Computed values

| Compound | Symmetry | Case | Functional | Remark | Result |
|---|---|---|---|---|---|
| InGa₅P₃As₃ | Pmm2 | - | HSE06 | - | computed Eg (direct) 1.723 eV |
| MnPt₅Sb | P4/mmm | fixed MnCu₅Sb cell | HSE06 | - | mean density of states in a window of roughly ±0.2 eV centred on EF 0.242 states/eV per atom; spin polarization around the Fermi energy 28.82 %; maximum local spin moment 4.143 μB |
| K2CdGeO4 | I-4 | - | PBEsol | - | formation energy from the elements -1.65 eV per atom |
| Hf₂NbGa₂ | P4/mbm | - | SCAN+rVV10 | doubtful: it includes the strain energy of another functional's geometry | formation energy from the elements -0.52 eV per atom |